AlBaHSn (P3m1, no. 156), (11$\bar{2}$0) facet, 9.1 Å thick by PET-OMat-S (machine-learned potential) => surface energy σ 0.67 J/m2
Ti4Mo4C3N5 (P3m1), W substituting for Mo (site 2 of 4), 25% W by HSE06 => near-Fermi-level density of states (DOS, window half-width ≈ 0.4 eV) 0.360 states/eV per atom
Zr4Se2TeS5 (Cm) by rVV10 => theoretical bandgap 0.36 eV
CrW$_{8}$ (I4/mmm, no. 139), Cr$_{W}^{0}$ (14-fold site), simulation box of 27 atoms by PBEsol => near-Fermi-level density of states (DOS, window half-width ≈ 0.4 eV) 0.598 states/eV per atom
Al$_{4}$Mo (Cm, no. 8) by PBEsol => near-Fermi-level density of states (DOS, window half-width ≈ 0.4 eV) 0.369 states/eV per atom
In4Al4P6SbAs (Cm) by PET-MAD-S 1.6 (machine-learned potential) => Hill-averaged shear modulus G$_{H}$ 32.83 GPa, isotropic Young's modulus in the Voigt–Reuss–Hill (VRH) scheme 84.45 GPa, maximum zone-centre vibrational frequency of the computational cell 442.9 1/cm, mixing energy relative to In$_{2}$Al$_{2}$P$_{3}$Sb and In$_{2}$Al$_{2}$P$_{3}$As in the R3m structure 4.783 meV atom⁻¹, ν (Hill average) 0.286, empirically estimated Vickers hardness 4.957 GPa
Ir$_{3}$Sc$_{2}$Y (P4/mmm, no. 123) by PBEsol => E$_{f}$ -0.89 eV/atom
Na2CuF4 (P21/c), (010) surface, 9.2 Å film by r²SCAN => maximum local spin moment 0.758 μ_B
Pt$_{5}$Ti, (100) slab, thickness ~10 Å, Co replacing the outermost Pt atoms by PBEsol (remark: doubtful) => nearest-neighbor distance averaged over all atoms 2.547 Å, thickness between the outermost atoms 7.448 Å, substituent–host nearest-neighbor distance in the film 2.488 Å
C$_{5}$Nb$_{2}$Si$_{3}$ (P3m1, no. 156), V$_{C}^{0}$ (site 1 of 5), vs. pure elements, 40 atoms/cell by r²SCAN => defect formation energy 2.38 eV
CuGaO$_{6}$Sn$_{2}$ (R3, no. 146), Pb$_{Ga}$, 1-in-4 replacement by PBEsol => substitution energy E$_{sub}$ 2.46 eV
NiTi (I4/mmm) by PBEsol+DMFT => maximum long-time d-shell magnetic moment in the paramagnetic phase 0.707 μ_B, max. instantaneous d moment 1.744 μ_B, quasiparticle mass enhancement 1/Z 1.399